{"formula": "Al/Mo-codoped Hf₀.₅Zr₀.₅O₂ in the antipolar Pbca phase, 12.5 cation% Al and 6.25 cation% Mo", "case": "σ = 0, single SQS configuration, Hf₁₃Zr₁₃Al₄Mo₂O₆₄", "xc": "r2SCAN+rVV10", "effective coordination number around Al": 5.2, "average bond length lav of Al [Å]": 1.955, "effective coordination number around Hf": 6.8, "average bond length lav of Hf [Å]": 2.129, "effective coordination number around Zr": 6.7, "average bond length lav of Zr [Å]": 2.138}